DFT results

orthorhombic Ca<sub>2</sub>Pt<sub>3</sub>In<sub>5</sub> (Cmc2<sub>1</sub>)
functional: DFT-r2SCAN
ρλ along the worst axis: 43.6 ×10⁻¹⁶ Ω m²

La5AuGa4 (P4/mmm)
functional: DFT-r2SCAN
ρλ along the worst axis: 34.0 ×10⁻¹⁶ Ω m²

orthorhombic CoRh<sub>5</sub> (Pmmm)
functional: DFT-r2SCAN
ρλ along the worst axis: 9.51 ×10⁻¹⁶ Ω m²

tetragonal Sr<sub>2</sub>Au<sub>4</sub>Zn<sub>3</sub>Sn (P-4m2)
functional: DFT-r2SCAN
ρλ along the worst axis: 34.6 ×10⁻¹⁶ Ω m²

tetragonal RuIr<sub>2</sub>Cu (P4/mmm)
functional: DFT-r2SCAN
ρλ along the worst axis: 8.78 ×10⁻¹⁶ Ω m²

orthorhombic Fe<sub>2</sub>Ir (Cmcm)
functional: DFT-r2SCAN
ρλ along the worst axis: 13.3 ×10⁻¹⁶ Ω m²
spin polarisation of the current: 56 %

monoclinic Bi<sub>2</sub>MgIrO<sub>6</sub> (P2<sub>1</sub>/c)
functional: DFT-r2SCAN
ρλ along the worst axis: 386 ×10⁻¹⁶ Ω m²
spin polarisation of the current: -100 %

ScCoGe2 (Pbam)
functional: DFT-r2SCAN
ρλ along the worst axis: 66.2 ×10⁻¹⁶ Ω m²
spin polarisation of the current: 6 %